We ran rev-vdW-DF2//r²SCAN+rVV10 on the reaction SiHCl3(g) → SiCl3* + H* (dissociative adsorption) at neighbouring atoms of two dimers in one row (bare Si and bare Si) on otherwise H-covered Si(001)-2×1 (2.36 nm² cell) (remark: not checked against measurements) and found that its adsorption energy prior to reaction, negative for binding is -0.40 eV and its reaction energy relative to the separated reactants is -2.65 eV.
We ran RPBE//r²SCAN+rVV10 on the reaction Sn-O-H* + Hf(NMe2)4 → Sn-O-Hf(NMe2)3* + HNMe2 (next cycle's ligand exchange; following O-H* + SnCl4 → O-SnCl3* + HCl and then O-SnCl3* + H2O → O-SnCl2(OH)* + HCl and then O-SnCl2(OH)* + H2O → O-SnCl(OH)2* + HCl and then O-SnCl(OH)2* + H2O → O-Sn(OH)3* + HCl; the grafted Sn is bonded to one O and one OH of the surface) on α-cristobalite SiO$_{2}$(101) terminated by 4.9 non-geminal single silanol groups per nm² (periodic surface cell, 1.63 nm²) (remark: not checked against measurements) and found that its adsorption energy prior to reaction, negative for binding is -0.31 eV.
We ran HSE06-D3(BJ)//r²SCAN+rVV10 on the ligand transfer F* + SOCl2 → Cl* + SOFCl, which hands Cl to a top Hf atom (originally bonded to 5 F and 1 O) on non-crystalline HfO$_{2}$ with 6.7 F atoms per square nanometre (1.19 nm^2 surface supercell) (remark: not checked against measurements; one patch of a glass that a learned potential made; the surface is metastable, as it has a lower form) and found that its pre-reaction adsorption energy, negative for a bound state is -1.07 eV, its ΔE$_{rxn}$ (separated reactants → separated products) is 0.12 eV, its energy of the adsorbed products relative to the separated reactants, before desorption is -0.05 eV and its energy of the desorbed gaseous product relative to its adsorbed state is 0.17 eV.
We ran HSE06-D3(BJ)//r²SCAN+rVV10 on the ligand transfer O* + MoF6 → O-MoF5* + F*, which hands F to a top Ga atom (originally bonded to 3 O) on bare β-Ga2O3(010) (1.37 nm² cell) (remark: not checked against measurements; a surface atom is also pulled from its site; the surface is metastable, as it has a lower form) and found that its pre-reaction adsorption energy, negative for a bound state is -2.97 eV.
When the etch step (*Si)SiCl3 + H(g) → *Si• + SiHCl3(g) (H• breaking the last Si-Si back bond; once the site has reacted with 2 Cl2) on Si$_{0.5}$Ge$_{0.5}$(100)-(2×1) surface, each dimer atom capped by one Cl (1.22 nm^2 surface supercell) is calculated with rev-vdW-DF2//r²SCAN+rVV10 (remark: not checked against measurements; includes the strain of a crowded layer; one random arrangement of the alloy), the pre-reaction adsorption energy, negative for a bound state is -0.07 eV.
When the reaction O-Ta(NtBu)(NEt2)2* + H2O → O-Ta(NtBu)(NEt2)(OH)* + HNEt2 (co-reactant's ligand exchange; following O-H* + Ta(NtBu)(NEt2)3 → O-Ta(NtBu)(NEt2)2* + HNEt2; the grafted Ta is bonded to two O of the surface) on amorphous InGaZnO4 with 6.9 OH per nm² (1.16 nm² cell) is calculated with HSE06-D3(BJ)//r²SCAN+rVV10 (remark: not checked against measurements; one patch of a glass that a learned potential made; the reference surface relaxed to a lower form), the adsorption energy prior to reaction, negative for binding is -0.95 eV, the ΔE$_{rxn}$ from the separated reactants to the separated products is -0.09 eV, the ΔE$_{rxn}$ from the separated reactants to the separated products, at the most favourable site found is -0.38 eV, the E(adsorbed products) − E(separated reactants), before desorption is -0.70 eV and the energy needed to release the adsorbed product into the gas phase is 0.61 eV.
When the reaction BH3(g) → BH2* + H* (dissociative adsorption) at the two atoms of one dimer (bare Si and bare Si) on clean Si(001)-2×1 with one C atom just underneath the site (periodic surface cell, 2.36 nm²) is calculated with rev-vdW-DF2//r²SCAN+rVV10 (remark: not checked against measurements), the adsorption energy prior to reaction, negative for binding is -2.17 eV and the reaction energy relative to the separated reactants is -2.08 eV.
When the reaction MeOH → OMe* + H* (dissociative adsorption) on Mo(110) with a 0.5 ML p(2×1) O overlayer in threefold hollow sites (periodic surface cell, 1.12 nm²) is calculated with rev-vdW-DF2//r²SCAN+rVV10 (remark: not checked against measurements), the adsorption energy prior to reaction, negative for binding is -0.86 eV, the reaction energy relative to the separated reactants is -0.82 eV and the reaction energy at the most stable site found, from separated reactants to product is -1.92 eV.
When the etch step (*N)2(*NH)SiF + HF(g) → (*N)2SiF2···*NH2 (HF adding across the Si-N back bond (to *NH), with a neighbouring group of the surface as the proton's relay) on β-Si3N4(0001) with 6.0 OH and 6.0 NH per nm² (1.50 nm² cell) is calculated with HSE06-D3(BJ)//r²SCAN+rVV10 with a CCSD(T) cluster correction (remark: not checked against measurements; the surface is metastable, as it has a lower form), the pre-reaction adsorption energy (negative = favorable) is -0.50 eV and the reaction energy from separated reactants to product is 0.39 eV.
We ran HSE06-D3(BJ)//r²SCAN+rVV10 with a CCSD(T) cluster correction on the etch step (*Ge)2(*GeCl)GeCl + HF(g) → (*Ge)2(*GeCl)GeF + HCl(g) (HF replacing Cl) on Ge(100)-(2×1), with one Cl on each dimer atom (1.28 nm² cell) (remark: not checked against measurements) and found that its pre-reaction adsorption energy (negative = favorable) is -0.20 eV, its ΔE (separated reactants → separated products) is 0.44 eV, its reaction energy ΔE$_{r}$ (free reactants to adsorbed products, desorption excluded) is 0.31 eV and its energy required to desorb the volatile reaction product is 0.12 eV.